Calculated properties

[HSE06 ΔSCF on r²SCAN+rVV10 geometries] SiO₂(101) (α-cristobalite, single SiOH: 4.9 nm⁻²), O atom (in C3H10NOSi; bonded to H and Si; accepting an H bond from O, donating an H bond to O) of the adsorbed product of the step O-SiMe2(NMe2)* + H2O → O-SiMe(NMe2)(OH)* + CH4 (earlier: SiMe2(NMe2)2 binds at O-H and loses NMe2 as HNMe2), adsorption density 0.61 nm⁻² (remark: not checked against measurements; the product may have lower forms): XPS chemical shift of O 1s vs. O bonded to 2 H in H₂O(g) = -1.74 eV
[HSE06 ΔSCF on r²SCAN geometries] a-InGaZnO₄ model prepared by cooling at 270 K/ps, hydroxyl's O at an O vacancy holding two H (charge +2) (remark: a learned potential made the glass; without the cell's charged background, about 0.2 eV higher per unit of positive charge; some sites include a lasting rearrangement of the glass): average O 1s binding energy shift of 8 sites with respect to the O average in the defect-free film = 1.55 eV, O 1s core-level shift (CLS) from the mean O 1s BE of the defect-free film, minimum across 8 sites = 0.80 eV, Eb(O 1s, highest of 8 sites) − Eb(O 1s, defect-free film mean) = 2.07 eV
[HSE06 ΔSCF on r²SCAN geometries] amorphous phase of In-Ga-Zn-O with 2:1:1 cation stoichiometry, O atom (neighbours Ga at 1.97 Å (which has 5 O), Zn at 1.97 Å (4 O), In at 2.06 Å (4 O), In at 2.51 Å (4 O); 2.74 Å from the defect) at an O vacancy holding one H (charge +1; as H on metal; the missing O was bonded to 3 In and 1 Zn; nearest metals Zn at 1.9 Å, In at 2.1 Å, In at 2.5 Å, In at 2.6 Å and Zn at 3.5 Å) (remark: not checked against measurements; a learned potential made the glass; without the cell's charged background, about 0.2 eV higher per unit of positive charge): O 1s BE shift vs. mean O BE of the defect-free film = 0.29 eV
[HSE06 ΔSCF on r²SCAN geometries] amorphous phase of In-Ga-Zn-O with 1:1:2 cation stoichiometry, O atom (neighbours Ga at 1.81 Å (which has 4 O), Zn at 2.04 Å (4 O), Zn at 2.14 Å (4 O), In at 2.15 Å (6 O); 2.49 Å from the defect) at interstitial H (charge -1; as H on metal; nearest metals Zn at 1.7 Å, Zn at 1.7 Å, Ga at 2.5 Å, Zn at 3.0 Å and Ga at 3.2 Å) (remark: not checked against measurements; a learned potential made the glass; usually not the lowest form at this charge; without the cell's charged background, about 0.2 eV higher per unit of positive charge): O 1s BE shift vs. mean O BE of the defect-free film = -0.16 eV
[r²SCAN ΔSCF on r²SCAN+rVV10 geometries] clean, distorted cubic TaN(100) surface, O atom (bonded to C, and to Ta of the surface) of intact adsorbed HCOOH, adsorption density 0.65 nm⁻² (remark: not checked against measurements; the thin slab distorts; the surface is metastable, as it has a lower form; the slab is probably too thin, so it may be 0.4 eV off; at best metastable, as a reacted form is lower): O 1s binding energy plus the adsorbate-free surface's work function minus the 1s binding energy of O bonded to C in gaseous HCOOH = -3.84 eV, initial-state contribution to the O 1s core-level shift relative to O bonded to C in gas-phase HCOOH, with the work function of the adsorbate-free surface added = -0.54 eV, final-state effect on the O 1s core-electron binding energy shift from O bonded to C in gaseous HCOOH, with energy scales aligned by adding the adsorbate-free surface's work function = -3.30 eV
[HSE06 ΔSCF on r²SCAN geometries] amorphous phase of In-Ga-Zn-O with 10:1:1 cation stoichiometry, O atom (neighbours In at 2.06 Å (which has 4 O), In at 2.20 Å (6 O), In at 2.20 Å (6 O), In at 2.42 Å (5 O); 2.83 Å from the defect) at an O vacancy (charge 0; the missing O was bonded to 2 In and 1 Ga; nearest metals Ga at 1.8 Å, In at 2.1 Å, In at 2.6 Å, In at 3.1 Å and In at 3.2 Å) (remark: not checked against measurements; a learned potential made the glass; it may ionize in a larger cell): O 1s BE shift vs. mean O BE of the defect-free film = 0.47 eV
[PBEsol ΔSCF on r²SCAN geometries] beta-Ga₂O₃, C incorporated on the O sublattice paired with C incorporated on the O sublattice, charge -2, on the O site with 3 Ga at 1.84 to 1.94 Å, atom: O with 4 Ga at 1.89 to 2.28 Å, 2.8 Å from the defect (remark: such values missed their lab check): O 1s core-level shift relative to the same site in the perfect crystal = -1.22 eV, O 1s XPS chemical shift vs. the mean of all oxygen sites in the defect-free crystal = -1.11 eV
[HSE06 ΔSCF on r²SCAN geometries] amorphous phase of In-Ga-Zn-O with 2:2:1 cation stoichiometry, O atom (neighbours Ga at 1.84 Å (which has 4 O), Ga at 1.88 Å (4 O), In at 2.14 Å (6 O)), defect-free quenched configuration #8 (remark: not checked against measurements; a learned potential made the glass): O 1s BE shift vs. mean O BE of the defect-free film = 0.90 eV
[r²SCAN ΔSCF on r²SCAN+rVV10 geometries] α-Al₂O₃ (0001) (hydroxylated, bridging OH: 15.3 nm⁻²), O atom (in Cl3MoO; bonded to Mo) of the adsorbed product of the step O-H* + MoOCl4 → O-MoOCl3* + HCl, adsorption density 0.73 nm⁻² (remark: not checked against measurements; the product may have lower forms; less sure, as electrons probably drifted into a level that the hole pulls down): O 1s BE shift (reference: O attached to Mo in MoOCl₄ vapor) = -4.05 eV, electronic relaxation part of the oxygen 1s XPS shift, referenced to O attached to Mo in MoOCl₄ vapour = -1.16 eV
[r²SCAN ΔSCF] amorphous In-Ga-Zn oxide (In:Ga:Zn = 1:3:2), O atom (neighbours Ga at 1.84 Å (which has 4 O), Ga at 1.88 Å (5 O), In at 2.17 Å (5 O)), defect-free, quenched sample 7 (remark: not checked against measurements; a learned potential made the glass): O 1s BE shift vs. mean O BE of the defect-free film = 0.29 eV
[r²SCAN ΔSCF on HSE06 geometries] SiO2 on Si(111), O atom (bonded to 2 Si at 1.59 to 1.60 Å with an angle of 167°; 3.0 Å from the defect's centre; 5.9 Å into the amorphous SiO2 from the interface) at interstitial H (charge +1; 5.1 Å into the amorphous SiO2 from the interface) in a stack (remark: atoms' shifts narrowly missed their lab check; one small model of the interface): O 1s core-level shift relative to the same atom in the defect-free structure = 0.80 eV
[HSE06 ΔSCF] Al₂O₃ layer on the (001) surface of silicon, O atom (bonded to 3 Al at 1.75 to 1.85 Å; 7.1 Å into the amorphous Al2O3 from the interface) in a stack (remark: atoms' shifts narrowly missed their lab check; one small model of the interface): O 1s binding energy shift relative to the average inside the amorphous Al₂O₃ = 0.43 eV
[LAK ΔSCF on r²SCAN geometries] non-crystalline In-Ga oxide of metal composition In:Ga = 1:1, O atom (of a hydroxyl; neighbours In at 2.13 Å (which has 6 O), In at 2.13 Å (5 O); H at 0.982 Å; 0.98 Å from the defect) at interstitial H (charge +1; as a hydroxyl; nearest metals Ga at 2.4 Å, In at 2.7 Å, In at 2.8 Å, Ga at 3.1 Å and Ga at 3.3 Å) (remark: a learned potential made the glass; without the cell's charged background, about 0.2 eV higher per unit of positive charge): O 1s BE shift vs. mean O BE of the defect-free film = 1.17 eV
[HSE06 ΔSCF on r²SCAN geometries] rutile SnO2 (P42/mnm), N on O's site, charge -1, atom: O with 3 Sn at 2.01 to 2.10 Å, 2.7 Å from the defect (remark: such values missed their lab check): O 1s XPS chemical shift relative to the defect-free host = -0.78 eV
[HSE06 ΔSCF] orthorhombic HfO₂(100)/amorphous SiO₂ stack, O atom (bonded to 2 Si at 1.61 to 1.62 Å with an angle of 117°; 2.5 Å into the amorphous SiO2 from the interface) in a stack (remark: atoms' shifts narrowly missed their lab check; one small model of the interface; includes this model's interface dipole): O 1s core-electron binding-energy shift ΔEb against the site-averaged value inside orthorhombic HfO₂ = 1.54 eV